First-principles data

formula	space group	theory	result
FeVTe₃	P2₁/m, no. 11	r2SCAN+rVV10	DOS at the Fermi level (SOC included) 0.21 per eV per atom
K₆SrI₈	Fm-3m, no. 225	r2SCAN+rVV10 shifted to the HSE06 gap	direct absorption onset at α = 10 μm⁻¹ 5.80 eV; α_dir(589 nm) 0.00 per μm; maximum theoretical PV efficiency for a 0.5-micrometer-thick absorber (direct absorption only) 0.0 %